First-principles data

Q: What does r²SCAN+rVV10 give for the In_3 cluster on the clean wurtzite ZnO(10-10) surface (minimum-energy piled-up or vertical arrangement)?
A: The smallest In-In separation within the cluster is 2.97 angstrom, the minimum distance to surface O atoms is 2.22 angstrom, the sum of the Bader charges of the cluster atoms is 0.76 e, the sum of the Hirshfeld spin moments of the cluster atoms is 0.8 μB and the adhesion energy of the cluster to the support, without cluster relaxation energy (positive = attractive) is 3.05 eV.

Task: estimate the HSE06 on r²SCAN geometries result for N replacing Ge at a full screw dislocation in Ge (Fd-3m) (Burgers vector 1/2⟨110⟩, line along ⟨110⟩, core structure: glide set, reconstructed with a double period, one defect per 16.1 Å of line) (remark: the same calculation in r2SCAN missed its lab check in Si; an electronic state is unsure).
Answer: defect–dislocation binding energy for q = -1, positive for attraction 1.67 eV